{"formula": "Zr2AgIn", "sg": "#123", "case": "(110) facet, 6.6 Å film", "xc": "r²SCAN", "surface energy [J/m2]": 1.44}
{"formula": "neptunium triiodide", "sg": "#176", "case": "(0001) facet, 9.1 Å film", "xc": "GGA-PBEsol", "remark": "not the ground state", "surface energy [J/m2]": 0.20}
{"formula": "UPS", "sg": "#129", "case": "(100) facet, 3.7 Å film", "xc": "GGA-PBEsol", "surface energy [J/m2]": 1.20}
{"formula": "SrCuMnSe3", "sg": "#11", "case": "(010) facet, 3.9 Å film", "xc": "HSE", "remark": "doubtful: it includes the strain energy of another functional's geometry", "surface energy [J/m2]": 0.27}
{"formula": "Zr6CO2", "sg": "#162", "case": "(10-10) facet, 9.7 Å film", "xc": "r2SCAN+rVV10", "remark": "doubtful: it includes the strain energy of another functional's geometry", "surface energy [J/m2]": 1.90}
{"formula": "BaZn2AlSn", "sg": "#107", "case": "(100) facet, 11.5 Å film", "xc": "GGA-PBEsol", "surface energy [J/m2]": 0.82}
{"formula": "Sb2O3", "sg": "Pccn", "case": "(001) surface, 8.1 Å film", "xc": "r²SCAN", "surface energy [J/m2]": 0.80}
{"formula": "LaRuSn3", "sg": "#107", "case": "(100) facet, 4.7 Å film", "xc": "GGA-PBEsol", "surface energy [J/m2]": 0.98}
{"formula": "Pt2Pd2Ni5", "sg": "#12", "case": "(001) facet, 11.0 Å film", "xc": "AM05", "remark": "doubtful: it includes the strain energy of another functional's geometry", "surface energy [J/m2]": 2.16}
{"formula": "Sr4SnP", "sg": "P4/mmm", "case": "(101) surface, 4.4 Å film", "xc": "MS-B86bl", "remark": "doubtful: it includes the strain energy of another functional's geometry", "surface energy [J/m2]": 0.35}
{"formula": "Lu2Pt", "sg": "#62", "case": "(010) facet, 4.6 Å film", "xc": "CHGNet 0.3.0 (machine-learned potential)", "surface energy [J/m2]": 0.75}
{"formula": "Cs2PbF6", "sg": "P-3m1", "case": "(11-20) surface, 6.4 Å film", "xc": "HSEsol", "remark": "doubtful: it includes the strain energy of another functional's geometry", "surface energy [J/m2]": 0.22}
{"formula": "Sn3AsTe2", "sg": "I4/mmm", "case": "(110) surface, 9.1 Å film", "xc": "LDA", "surface energy [J/m2]": 0.35}
{"formula": "AgIn3", "sg": "#187", "case": "(11-20) facet, 6.5 Å film", "xc": "HSE", "remark": "doubtful: it includes the strain energy of another functional's geometry", "surface energy [J/m2]": 0.39}
{"formula": "CaMg2Ir", "sg": "#63", "case": "(100) facet, 10.6 Å film", "xc": "GGA-PBEsol", "surface energy [J/m2]": 1.10}
{"formula": "TaNb2VN4", "sg": "#187", "case": "(11-20) facet, 4.3 Å film", "xc": "MACE-MPA-0 (machine-learned potential)", "surface energy [J/m2]": 2.29}
{"formula": "Nb5Pt4Cu", "sg": "#123", "case": "(110) facet, 3.9 Å film", "xc": "GGA-PBEsol", "surface energy [J/m2]": 2.50}
{"formula": "K2CdGeO4", "sg": "I-4", "case": "(100) surface, 11.8 Å film", "xc": "r2SCAN+D3(BJ)-ATM", "surface energy [J/m2]": 0.63}
{"formula": "NbPd4", "sg": "I4/m", "case": "(100) surface, 6.2 Å film", "xc": "vdW-DF3-opt2", "remark": "doubtful: it includes the strain energy of another functional's geometry", "surface energy [J/m2]": 2.38}
{"formula": "HfRhAl", "sg": "Pnma", "case": "(010) surface, 8.5 Å film", "xc": "rev-vdW-DF2", "remark": "doubtful: it includes the strain energy of another functional's geometry", "surface energy [J/m2]": 2.13}
{"formula": "Cs2CeCl6", "sg": "Fm-3m", "case": "(111) surface, 6.1 Å film", "xc": "optB88-vdW", "surface energy [J/m2]": 0.18}
{"formula": "Cu2SiSSe2", "sg": "#36", "case": "(100) facet, 11.4 Å film", "xc": "GGA-PBEsol", "surface energy [J/m2]": 0.17}
{"formula": "W4Mo3", "sg": "#12", "case": "(001) facet, 15.6 Å film", "xc": "r²SCAN", "surface energy [J/m2]": 4.02}
{"formula": "V3C2", "sg": "#63", "case": "(010) facet, 9.3 Å film", "xc": "GGA-PBEsol", "surface energy [J/m2]": 4.12}
{"formula": "Zn5SSe2Te2", "sg": "#119", "case": "(100) facet, 6.1 Å film", "xc": "LDA", "remark": "doubtful: it includes the strain energy of another functional's geometry", "surface energy [J/m2]": 0.57}
{"formula": "FeBi2SnO6", "sg": "#14", "case": "(010) facet, 9.0 Å film", "xc": "SevenNet-0 (machine-learned potential)", "surface energy [J/m2]": 0.59}
{"formula": "Zn2In2O5", "sg": "#160", "case": "(11-20) facet, 6.9 Å film", "xc": "GGA-PBEsol", "surface energy [J/m2]": 0.87}
{"formula": "YAgAl", "sg": "P-6m2", "case": "(11-20) surface, 11.4 Å film", "xc": "LDA", "remark": "doubtful: it includes the strain energy of another functional's geometry", "surface energy [J/m2]": 1.42}
{"formula": "Pb3SSeTe", "sg": "C2/m", "case": "(100) surface, 13.0 Å film", "xc": "MS-B86bl", "remark": "doubtful: it includes the strain energy of another functional's geometry", "surface energy [J/m2]": 0.18}
{"formula": "HfTi6Sn4", "sg": "#166", "case": "(10-11) facet, 9.5 Å film", "xc": "HISS", "remark": "doubtful: it includes the strain energy of another functional's geometry", "surface energy [J/m2]": 1.79}
{"formula": "SrLa2SnO6", "sg": "#14", "case": "(001) facet, 9.0 Å film", "xc": "N12", "remark": "doubtful: it includes the strain energy of another functional's geometry", "surface energy [J/m2]": 0.81}
{"formula": "BaTaSe3", "sg": "P63/mmc", "case": "(10-10) surface, 18.4 Å film", "xc": "r²SCAN", "surface energy [J/m2]": 0.23}